{"formula": "CuSbTe", "sg": "Pnma", "xc": "PET-OMat-S (machine-learned potential)", "bulk modulus B [GPa]": 44}
{"formula": "Tl2Cu2HfSe4", "sg": "C2/m", "xc": "PET-OMAD-S (machine-learned potential)", "bulk modulus B [GPa]": 44}
{"formula": "MnGaSn", "sg": "I4/mmm", "xc": "DFT-r2SCAN", "remark": "doubtful", "bulk modulus B [GPa]": 61}
{"formula": "ordered RuGe0.125Si0.875", "sg": "P4/mmm", "xc": "DFT-HSE06", "bulk modulus B [GPa]": 289}
{"formula": "La2C2O", "sg": "C2/c", "xc": "DFT-r2SCAN", "bulk modulus B [GPa]": 78}
{"formula": "Ti6Co5Cu", "sg": "Immm", "xc": "MACE-MPA-0 (machine-learned potential)", "bulk modulus B [GPa]": 156}
{"formula": "Ca3PBr3", "sg": "Pm-3m", "xc": "DFT (LDA)", "bulk modulus B [GPa]": 45}
{"formula": "Ta5Ru6Cu", "sg": "Immm", "xc": "DFT-PBEsol", "bulk modulus B [GPa]": 269}
{"formula": "MoCoGa", "sg": "F-43m", "xc": "MACE-MPA-0 (machine-learned potential)", "bulk modulus B [GPa]": 187}
{"formula": "Ag10Zn2AsP", "sg": "I4/mmm", "xc": "PET-OMat-S (machine-learned potential)", "bulk modulus B [GPa]": 77}
{"formula": "Ag2InBS4", "sg": "I-4", "xc": "DFT-PBEsol", "bulk modulus B [GPa]": 79}
{"formula": "MgAgInSeS2", "sg": "Cm", "xc": "DFT-r2SCAN", "bulk modulus B [GPa]": 55}
{"formula": "Br2ICl", "sg": "C2/m", "xc": "r2SCAN+D3(BJ)", "bulk modulus B [GPa]": 11}
{"formula": "FeCo2Ni", "sg": "P3m1", "xc": "DFT-PBEsol", "remark": "doubtful", "bulk modulus B [GPa]": 225}
{"formula": "ordered In0.8Ga0.2As0.8Sb0.2", "sg": "Cm", "xc": "DFT-PBEsol", "bulk modulus B [GPa]": 54}
{"formula": "RbLiCdSe2", "sg": "I-4m2", "xc": "DFT-PBEsol", "bulk modulus B [GPa]": 24}
{"formula": "Sn3Te2S2", "sg": "C2/m", "xc": "rev-vdW-DF2", "bulk modulus B [GPa]": 28}
{"formula": "ordered Cs0.5Rb0.5Se3", "sg": "P1", "xc": "PET-OMat-S (machine-learned potential)", "bulk modulus B [GPa]": 8}
{"formula": "RhZnSb", "sg": "F-43m", "xc": "PET-OMat-S (machine-learned potential)", "bulk modulus B [GPa]": 110}
{"formula": "MnV4PtC2", "sg": "Immm", "xc": "MACE-MPA-0 (machine-learned potential)", "bulk modulus B [GPa]": 249}
{"formula": "ZnAlPS", "sg": "Cm", "xc": "DFT-PBEsol", "bulk modulus B [GPa]": 81}
{"formula": "WMoCrC3", "sg": "P3m1", "xc": "MACE-MPA-0 (machine-learned potential)", "bulk modulus B [GPa]": 345}
{"formula": "Ag5SnSe6", "sg": "C2/m", "xc": "PET-OMat-S (machine-learned potential)", "bulk modulus B [GPa]": 46}
{"formula": "CrAl4", "sg": "I4/m", "xc": "DFT-PBEsol", "bulk modulus B [GPa]": 119}
{"formula": "Mg3RhPt2In3", "sg": "P-62m", "xc": "DFT-PBEsol", "bulk modulus B [GPa]": 94}
{"formula": "La2Pt3HfGe4", "sg": "P-4m2", "xc": "DFT-PBEsol", "bulk modulus B [GPa]": 130}
{"formula": "CsRbTlBi", "sg": "Imm2", "xc": "PET-OMat-S (machine-learned potential)", "bulk modulus B [GPa]": 10}
{"formula": "ordered NbMo0.75W0.25B", "sg": "Cm", "xc": "PET-MAD-S 1.6 (machine-learned potential)", "bulk modulus B [GPa]": 215}
{"formula": "InCu7O4", "sg": "C2/m", "xc": "DFT-PBEsol", "bulk modulus B [GPa]": 89}
{"formula": "ordered Zr0.2Ti0.8", "sg": "I4/m", "xc": "EAM (force field)", "bulk modulus B [GPa]": 98}
{"formula": "FeNi2", "sg": "I4/mmm", "xc": "PET-OMat-S (machine-learned potential)", "bulk modulus B [GPa]": 164}
{"formula": "ordered Al0.75Ga0.25Sb0.5As0.5", "sg": "Cmm2", "xc": "DFT (LDA)", "bulk modulus B [GPa]": 64}